First-principles data

rev-vdW-DF2//r2SCAN+rVV10 run on bare W(110), MoCl5 adsorbed on a full inhibitor layer of trichloro(propyl)silane (bound by Si(nPr)Cl3 → SiC3H7* + 3 Cl*; 1.3 per nm²), 1.48 nm² cell (remark: not checked against measurements; the inhibitors move aside, over an unknown barrier) finished: molecular ΔE_ads (negative for binding) = -2.87 eV
ωB97M-V//r2SCAN+rVV10 run on methyl-terminated amorphous SiO2 with residual OH (2.8 Si-CH3 and 1.4 OH per nm²), a model of SiOCH, (1-ethyl-1,4-cyclohexadiene)(ethylbenzene)ruthenium adsorbed on a full inhibitor layer of acetic acid (bound by AcOH + OH* → C2H3O2* + H2O; 0.7 per nm²), 1.45 nm² of surface per supercell (remark: not checked against measurements; crowded by its periodic images; one patch of a glass that a learned potential made; the slab may have a lower form) finished: molecular ΔE_ads (negative for binding) = -0.90 eV
rev-vdW-DF2//r2SCAN+rVV10 run on bare Ru(0001), (cyclopentadienyl)tris(dimethylamido)hafnium adsorbed on a full inhibitor layer of 1-hexyne (bound by BuCCH → C6H9* + ½ H2; 6.3 per nm²), 1.57 nm² cell (remark: not checked against measurements) finished: molecular ΔE_ads (negative for binding) = -0.53 eV
optB88-vdW//r2SCAN+rVV10 run on hydroxylated monoclinic ZrO2(-111), with 4.5 bridging OH per nm², bis(ethylcyclopentadienyl)ruthenium adsorbed on a full inhibitor layer of trimethoxy(propyl)silane (bound by Si(nPr)(OMe)3 + H* → SiC5H13O2* + CH4O; 2.3 per nm²), 1.33 nm² cell (remark: not checked against measurements; includes a rearrangement of the surface) finished: molecular ΔE_ads (negative for binding) = -0.82 eV
r2SCAN+rVV10 run on pristine (100) surface of TiN, tetrakis(dimethylamido)hafnium adsorbed on a full inhibitor layer of ethanol (bound by EtOH → C2H5O* + ½ H2; 6.7 per nm²), 1.78 nm² of surface per supercell (remark: not checked against measurements) finished: molecular ΔE_ads (negative for binding) = -0.57 eV
rev-vdW-DF2//r2SCAN+rVV10 run on amorphous HfO2 with 6.7 OH per nm², (cyclopentadienyl)tris(dimethylamido)hafnium adsorbed on a full inhibitor layer of aniline (bound by aniline + OH* → C6H6N* + H2O; 4.2 per nm²), less one molecule per cell,, 1.19 nm² cell (remark: not checked against measurements; one patch of a glass that a learned potential made) finished: molecular ΔE_ads (negative for binding) = -0.72 eV
r2SCAN+rVV10 run on Cu2O(100) with bridging OH at an areal density of 5.6/nm², standing in for copper's native oxide, bis(ethylcyclopentadienyl)ruthenium adsorbed on a full inhibitor layer of (dimethylamino)trimethylsilane (bound by SiMe3(NMe2) + H* → SiC3H9* + C2H7N; 2.8 per nm²), less one molecule per cell,, 1.43 nm² of surface per supercell (remark: not checked against measurements) finished: molecular ΔE_ads (negative for binding) = -0.87 eV
optB88-vdW//r2SCAN+rVV10 run on a-Al2O3 with a surface OH coverage of 7.2 per nm², MoO2Cl2 adsorbed on a full inhibitor layer of pyrrole (bound by pyrrole + OH* → C4H4N* + H2O; 2.7 per nm²), less one molecule per cell,, 1.11 nm² of surface per supercell (remark: not checked against measurements; one patch of a glass that a learned potential made; the slab has a lower form) finished: molecular ΔE_ads (negative for binding) = -1.23 eV